{"formula": "triclinic C16H22N10O10", "sg": "No. 2", "xc": "r2SCAN+rVV10", "bulk elastic modulus [GPa]": 14}
{"formula": "tetragonal Sc-Rh-Al compound Sc2RhAl", "sg": "No. 123", "xc": "r2SCAN", "average Bader charge of Sc [e]": 1.47, "average Bader charge of Rh [e]": -1.85, "average Bader charge of Al [e]": -1.08}
{"formula": "FeTi2O5", "sg": "Cmcm", "xc": "r2SCAN+U", "density-of-states mass of conduction electrons [mₑ]": 5.0, "conduction band effective density of states N_c at 300 K [per cm³]": 2.8e+20, "energy of the next same-spin conduction band above the lowest conduction band [eV]": 0.02, "effective hole mass [mₑ]": 24, "DOS effective mass m*_DOS (holes) [mₑ]": 12, "effective density of states at the valence band edge at 300 K [per cm³]": 9.9e+20}
{"formula": "tetragonal Pt-Zn-Al compound PtZnAl4", "sg": "No. 141", "xc": "r2SCAN", "L* (CIELAB colour)": 67, "CIE a*": 10, "CIE 1976 b* coordinate": -13, "C*": 17}